Calculated properties

Compound & Space group & Case & Theory & Result \\
\hline
MgHfN2 & R-3m & -1% uniaxial strain along [0001] & r²SCAN & atomic volume 11.0 Å^3/atom \\
Pb$_{4}$CGe$_{3}$ & P3m1 & - & LDA & E$_{f}$ 0.60 eV atom⁻¹ \\
LiTlGeF$_{6}$ & P312 & - & LDA & theoretical minimum direct band gap 4.438 eV \\
ZrRu$_{6}$Si$_{4}$ & P$\bar{6}$m2 & - & GGA-PBEsol & mean density of states in a window of roughly ±0.4 eV centred on E$_{F}$ 0.855 states/eV per atom; Hill shear modulus 95.03 GPa; polycrystalline Young's modulus (Hill) 252.8 GPa; c$_{11}$ 362.2 GPa; c$_{12}$ 184.7 GPa; c$_{13}$ 202.0 GPa \\